compound  system  functional  remark  result
rock-salt lead selenide  Fe_Pb defect  r²SCAN+rVV10  -  distance between Fe and its nearest neighbor Se in the +1 charge state 2.47 Å; off-centre displacement of the Fe atom at charge +1 0.53 Å; distance between Fe and its nearest neighbor Se in the 0 charge state 2.56 Å; off-centre displacement of the Fe atom at charge 0 0.59 Å
wurtzite cadmium selenide  Fe_i defect  DD-RSH-CAM  this charge state isn't settled  distance between Fe and its nearest neighbor Se in the +2 charge state 2.71 Å